Simulation summary

[DFT (LDA)] Sc-Pt-Cu-In compound ScPtCuIn (F-43m), in the ScPtPdIn lattice: electronic DOS in a window of about ±0.2 eV centered on the Fermi energy = 0.518 states/eV per atom, mean Fermi speed = 5.582 10⁵ m/s